When a neutral silicon antisite on the germanium site (Si_Ge) (site 2 of 2) in Ge2SiN4 in Cc, monoclinic (28-site supercell, all Δμ = 0 relative to the elemental phases) is calculated with SevenNet-l3i5 (machine-learned potential), the E_f is -2.42 eV. When a neutral niobium antisite on the tantalum site (Nb_Ta) in TaNbAl6 in Cmmm, orthorhombic (32-site supercell, all Δμ = 0 relative to the elemental phases) is calculated with DFT (LDA) (remark: doubtful: it includes the strain energy of another functional's geometry), the E_f is -0.45 eV.